Computed values

Task: estimate the PBEsol ΔSCF on r2SCAN+rVV10 geometries result for a surface Al atom (bonded to 3 N, and to F of the adsorbate; 1.8 Å below the adsorbate-free surface's top heavy atom) beside reacted WF6 (split into F5H2NW (with NH2 from the slab, on N) and F (on Al)) on (NH₂ + H)/AlN(10-10) (one Al-NH₂ bond per top Al, one N-H bond per top N) (θ = 1.08 nm⁻²) (remark: its lab check passed, but had no case like this; other products may be lower).
Answer: Al 2p3/2 binding energy shift relative to the substrate peak 0.31 eV